Computed values

clean TiN(100), reaction [C6H6N]* + SiH3(NSi2H6) → NSi2H6* + [C6H6N]SiH3 at a full inhibitor layer of aniline (bound by aniline → C6H6N* + ½ H2; 4.5 per nm²), 1.78 nm² cell, gas at 10 Pa by transition-state theory on optB88-vdW//r2SCAN+rVV10 (remark: not checked against measurements; a higher saddle may lie on the way; from a constrained structure, not a true saddle; its electronic state is in doubt; other bonds change too; the top may be a constrained point on the way into the layer; with estimated vibrations) → log k (base 10, k in s⁻¹) for the surface reaction from the adsorbed state at 250 °C -20.2
disordered RuO2 layer on Ru(0001), with 3.8 OH per nm² (a model of ruthenium's native oxide), reaction C4H9S* + H2 → BuSH + H* at a full inhibitor layer of butanethiol (bound by BuSH + OH* → C4H9S* + H2O; 3.8 per nm²), 1.57 nm² cell, gas at 10 Pa by transition-state theory on rev-vdW-DF2//r2SCAN+rVV10 (remark: r2SCAN+rVV10 missed its lab check on layers' densities and losses; a structure isn't fully relaxed; its electronic state is in doubt; one patch of a glass that a learned potential made; other bonds change too) → log10(k_rev/s⁻¹) at 250 °C 5.4, Arrhenius desorption energy E_des of the gaseous product, T = 250 °C 1.68 eV, log10 k_des (k_des in s⁻¹) for the gaseous product at 250 °C 2.9
amorphous MoO₃, OH coverage 4.1 nm⁻² (native MoOx model), reaction C4H12NOSi* + H* → C4H13NOSi at a full inhibitor layer of bis(dimethylamino)dimethylsilane (bound by SiMe2(NMe2)2 + H* → SiC4H12N* + C2H7N; 2.0 per nm²), 1.46 nm² cell by transition-state theory on rev-vdW-DF2//r2SCAN+rVV10 (remark: r2SCAN+rVV10 missed its lab check on layers' densities and losses; one patch of a glass that a learned potential made) → Arrhenius E_a of the forward reaction at 250 °C 1.50 eV, 250 °C rate constant in the forward direction, as log10(k/s⁻¹) -1.2
clean Ru(0001) surface, reaction C2H5S* → C2H5* + S* at a full inhibitor layer of diethyl sulfide (bound by Et2S → C2H5S* + C2H5*; 2.5 per nm²), 1.57 nm² cell by transition-state theory on optB88-vdW//r2SCAN+rVV10 (remark: r2SCAN+rVV10 missed its lab check on layers' densities and losses; the products may lie far above their lowest places; with estimated vibrations) → log10(k_rev/s⁻¹) at 250 °C 4.9